Computed values

With PBE+D3(BJ), we obtain for a neutral S vacancy in 1T-NbS₂ (#164) (Nb-rich chemical potentials, 27 atoms per supercell, biaxial ε∥ = +1% in (0001)) an E_form of 0.48 eV.
Calculations on a neutral O vacancy (next to 2 Ge and 1 Sn) in SnGeO₄ (#31) (24-site supercell, all Δμ = 0 relative to the elemental phases) with MACE-MPA-0 (machine-learned potential) yield an E_form of 4.29 eV.
Calculations on a neutral Si vacancy in Si2CN4 (Aea2) (28-atom cell, from the pure elements) with r²SCAN (remark: doubtful: it includes the strain energy of another functional's geometry) yield an E_form of 11.97 eV.
Calculations on a neutral Ga vacancy in AuGaO₂ (#194) (32-site supercell, all Δμ = 0 relative to the elemental phases) with PBE yield an E_form of 5.90 eV.
Calculations on a neutral Mg vacancy in MgZnSi₂O₆ (#146) (40-site supercell, all Δμ = 0 relative to the elemental phases) with PBEsol yield an E_form of 8.70 eV.
Calculations on a neutral Se vacancy (site 3 of 3) in Mo2SSe3 (P-1) (24-atom cell, from the pure elements) with rev-vdW-DF2 yield an E_form of 2.98 eV.
Calculations on a neutral In vacancy (site 2 of 2) in Sc2In2AlN5 (R3m) (40-atom cell, from the pure elements) with PBEsol yield an E_form of 4.50 eV.
With PET-OMAD-S (machine-learned potential), we obtain for a neutral Se vacancy in Pb₂SSe (#166) (28-site supercell, all Δμ = 0 relative to the elemental phases) an E_form of 2.24 eV.
With PET-OMat-S (machine-learned potential), we obtain for a neutral S vacancy in hexagonal GaS (Ga-rich chemical potentials, 32 atoms per supercell, biaxial ε∥ = +1% in (0001)) (remark: doubtful: it includes the strain energy of another functional's geometry) an E_form of 1.45 eV.
Calculations on neutral Si on the Ge site in Sn₂GeSiO₈ (#10) (48-site supercell, all Δμ = 0 relative to the elemental phases) with PET-OMat-S+D3(BJ) (machine-learned potential) yield an E_form of -2.52 eV.
Calculations on a neutral Sb vacancy in Al₄SbAs₃ (#215) (32-site supercell, all Δμ = 0 relative to the elemental phases) with PBEsol (remark: doubtful: it includes the strain energy of another functional's geometry) yield an E_form of 3.66 eV.
Calculations on a neutral Se vacancy (site 1 of 8) in InGa₇Se₈ (#156) (48-site supercell, all Δμ = 0 relative to the elemental phases) with PET-OMat-S+D3(BJ) (machine-learned potential) yield an E_form of 2.85 eV.